{"compound": "a-SiO2 with one OH per six Si and one extra Ni atom", "system": "for q = 0, averaged over cells with only the lowest-energy site of each counted", "method": "PBEsol on r2SCAN geometries", "remark": "not checked against measurements; the glass is a bond-switching model; the glass settled further in some cells", "solution energy (against bulk Ni) [eV]": 3.34, "solution energy (against a free Ni atom) [eV]": -2.12}
{"compound": "TiB2 (titanium diboride)", "space_group": "P6/mmm, hexagonal", "system": "tantalum interstitial", "method": "r²SCAN", "remark": "not checked against measurements; may not be converged with the cell's size; it pushes an atom of Ti off its site", "solution energy (against bulk Ta) [eV]": 11.67}
{"compound": "TiSi2O6 with an amorphous structure", "system": "one N2 molecule, lowest-energy site in one cell, centered 3.01 Å from the nearest atom of the pristine glass, shortest contact N–O 2.95 Å", "method": "r2SCAN+rVV10", "remark": "not checked against measurements; a learned potential made the glass", "solution energy (from the free gas, negative if bound) [eV]": -0.28, "zero-point correction to the solution energy [eV]": 0.03}
{"compound": "TaN", "space_group": "P-6m2", "system": "La on Ta's site", "method": "PBEsol on r2SCAN geometries", "remark": "not checked against measurements; a structure wasn't relaxed in its final electronic state; may not be converged with the cell's size", "solution energy (against bulk La and bulk Ta) [eV]": 4.67}
{"compound": "Ta2AlC", "space_group": "P63/mmc", "system": "interstitial Rh", "method": "optB86b-vdW on r2SCAN geometries", "remark": "not checked against measurements", "solution energy (against bulk Rh) [eV]": 0.30}
{"compound": "interstitial Ru in amorphous Sc2O3", "system": "for q = 0, averaged over cells with only the lowest-energy site of each counted", "method": "HSE06 on r2SCAN geometries", "remark": "not checked against measurements; a learned potential made the glass", "solution energy (against a free Ru atom) [eV]": -2.10}
{"compound": "ZrC (zirconium carbide)", "space_group": "Fm-3m, cubic", "system": "iridium incorporated on the zirconium sublattice, chemical potentials bounded by the elemental phases or spontaneous vacancy formation, competing compounds not considered", "method": "PBEsol on r2SCAN geometries", "remark": "not checked against measurements", "solution energy (Zr-rich, Ir from bulk Ir) [eV]": 3.59, "solution energy (C-rich, Ir from bulk Ir) [eV]": 2.63}
{"compound": "Ni2Al3", "space_group": "P-3m1", "system": "Ir on Ni's site", "method": "r²SCAN", "remark": "not checked against measurements", "solution energy (against bulk Ir and bulk Ni) [eV]": -0.55}
{"compound": "TiSi2 (titanium disilicide)", "space_group": "Fddd, orthorhombic", "system": "cadmium incorporated on the titanium sublattice, chemical potentials bounded by the elemental phases or spontaneous vacancy formation, competing compounds not considered", "method": "RPBE on r2SCAN geometries", "remark": "not checked against measurements", "solution energy (Ti-rich, Cd from bulk Cd) [eV]": 4.01, "solution energy (Si-rich, Cd from bulk Cd) [eV]": 2.47}
{"compound": "RuSi (ruthenium monosilicide)", "space_group": "Pm-3m, cubic", "system": "copper incorporated on the silicon sublattice, chemical potentials bounded by the elemental phases or spontaneous vacancy formation, competing compounds not considered", "method": "PBEsol on r2SCAN geometries", "remark": "not checked against measurements; may not be converged with the cell's size", "solution energy (Ru-rich, Cu from bulk Cu) [eV]": 0.04, "solution energy (Si-rich, Cu from bulk Cu) [eV]": 0.96}
{"compound": "an extra Ag atom in amorphous HfSiO4", "system": "charge +2, Fermi level at mid-gap, mean over cells' lowest sites", "method": "HSE06 on r2SCAN geometries", "remark": "not checked against measurements; a learned potential made the glass", "solution energy (against a free Ag atom) [eV]": 0.44}
{"compound": "Nb2N (diniobium nitride)", "space_group": "P-31m, trigonal", "system": "platinum incorporated on the niobium sublattice, chemical potentials bounded by the elemental phases or spontaneous vacancy formation, competing compounds not considered", "method": "PBEsol on r2SCAN geometries", "remark": "not checked against measurements", "solution energy (Nb-rich, Pt from bulk Pt) [eV]": 2.52, "solution energy (N-rich, Pt from bulk Pt) [eV]": 0.91}